monoclinic Cd3Hg2S2Te3 (Cm), (010) facet, 8.8 Å thin film by r2SCAN → average nearest-neighbor distance 2.626 Å, slab thickness d between the centres of the outermost atoms 7.568 Å, shortest interatomic contact 2.487 Å
hexagonal SrRh6GeAs3 (P-6m2), point defect V_Rh⁰ (12-fold site), 33-atom host supercell, chemical potentials taken from the elemental phases by HSE06 (remark: doubtful: it includes the strain energy of another functional's geometry) → defect formation enthalpy ΔHf 1.53 eV
cubic UNi4Zn (F-43m), point defect V_Zn⁰, 24-atom host supercell by r2SCAN → electronic density of states near the Fermi level (within about 0.4 eV) 1.234 states/eV per atom
SrCaIn2Al2Te5Se3 (P1) by PBEsol → E_mix (ref. SrCaIn2Al2Te8 and SrCaIn2Al2Se8, both P422) 15.01 meV/atom
Sr2AuP (R3m) by GW (G0W0 from HSE06) → theoretical Eg 1.19 eV
tetragonal BaCa2Au2 (I4/mmm) by HSE03 → electronic density of states near the Fermi level (within about 0.4 eV) 0.612 states/eV per atom
K2CuNbSe4 (Fddd), (010) surface, 16.7 Å film by LDA (remark: doubtful: it includes the strain energy of another functional's geometry) → specific surface energy 0.27 J/m2
In2AlAs3 (P63mc), neutral As-on-In antisite (site 2 of 2), 36-atom cell by DD-RSH-CAM → theoretical widest band gap in the vicinity of the Fermi level 0.696 eV, theoretical occupied-unoccupied gap 0.696 eV
orthorhombic MgCdSSe (Pmc21), (010) facet, 7.2 Å thin film by HISS → theoretical lowest direct band-gap energy E_dir 3.362 eV
tetragonal Fe4CoPdNi2 (I4mm), (100) facet, 7.2 Å thin film by PBEsol → specific surface energy 2.60 J/m2
monoclinic NbW3Mo6 (P21/m), (010) facet, 8.9 Å thin film by HSEsol → electronic density of states near the Fermi level (within about 0.2 eV) 0.588 states/eV per atom
tetragonal MoCu (P4/mmm), (110) facet, 9.0 Å thin film by LDA → electronic density of states near the Fermi level (within about 0.2 eV) 1.147 states/eV per atom